DFT results

ZnAl₂P₂I₂, two-dimensional (2D) nanosheet by LAK (remark: doubtful) → ionisation energy 5.19 eV
GaSb, (112̄0)-oriented film, about 8 Å thick by LDA → ionisation energy 4.97 eV
Hf₄PtS₈TeSe, two-dimensional (2D) nanosheet by RPBE → ionisation energy 5.18 eV
GeTe (Ibam, no. 72), two-dimensional (2D) nanosheet, 2 layers by LDA → ionisation energy 4.91 eV
LaTeF (P4/nmm, no. 129), (100) slab, 6.4 Å film by PBEsol → ionisation energy 4.21 eV
zinc-blende SiGe (F-43m), (110) surface, 9.9 Å film, hydrogen-capped by LDA → ionisation energy 4.65 eV
BiSbTe₃ (P2/m, no. 10), two-dimensional (2D) nanosheet, 2 layers by PBE+D3(BJ) → ionisation energy 4.80 eV
Pb2MgSeTe2 (I4mm), (110) surface, 12.6 Å film by PBEsol → ionisation energy 4.55 eV
LiSi₂N₃, (110)-oriented film, about 9 Å thick (on the ordered crystal's own axes), with Cu for the outermost Li by WC → ionisation energy 5.33 eV
YAl₂N₃ (Cmc2₁, no. 36), (110) slab, 15.0 Å film by LAK → ionisation energy 3.93 eV
Al₅NP₄ (Imm2, no. 44), (100) slab, 3.7 Å film by HSE06@PBE → ionisation energy 6.43 eV
rock-salt ScN, (001) slab, 4.5 Å film by PBEsol → ionisation energy 3.36 eV
SnSiO₄ (Cmmm, no. 65), (010) slab, 9.7 Å film by PBEsol → ionisation energy 7.02 eV
MoSTe (Cm, no. 8), two-dimensional (2D) nanosheet, 3 layers by PBE+D3(BJ) (remark: doubtful) → ionisation energy 4.81 eV
1T-SnS₂, two-dimensional (2D) nanosheet, 3 layers by LDA → ionisation energy 6.72 eV; vs expt.: SnS2 (P-3m1): ionisation energy = 6.44 eV (single crystal, 300 K, slight surface contamination, possible band bending, XPS)
Sc₂O₃ (R3̄c, no. 167), (0001) slab, 9.4 Å film by PBEsol → ionisation energy 8.09 eV
AgGaO2 (I-42d), (110) surface, 5.4 Å film by PBEsol → ionisation energy 6.01 eV
HfO2 (P42/nmc), (100) surface, 7.1 Å film by PBE → ionisation energy 5.71 eV
AlB₂N₃ (Cm, no. 8), (010) slab, 7.9 Å film by LDA → ionisation energy 5.35 eV
rhombohedral In₂O₃, (101̄1) slab, 6.9 Å film by PBE → ionisation energy 7.85 eV; vs expt.: In2O3 (Ia-3): ionisation energy = 8.15 eV
Pt₃S₃TeSe₂, two-dimensional (2D) nanosheet by HSE06@PBE (remark: doubtful) → ionisation energy 5.74 eV
NiGa₂S₄, two-dimensional (2D) nanosheet by PBE → ionisation energy 4.48 eV
Mg2SSe (P3m1), (11-20) surface, 6.2 Å film by HSE06 → ionisation energy 6.67 eV
GaBSb₂ (R3m, no. 160), (112̄0) slab, 8.0 Å film by WC → ionisation energy 4.58 eV